{"formula": "HfMo₂N₂", "sg": "Immm, orthorhombic", "xc": "PET-MAD-S 1.6 (machine-learned potential)", "average volume per atom [A^3/atom]": 12.0}
{"formula": "WSTe", "sg": "R3m", "case": "-1% biaxial strain in the (0001) plane", "xc": "rVV10", "remark": "without LO-TO splitting", "highest optical phonon frequency at Γ [1/cm]": 383}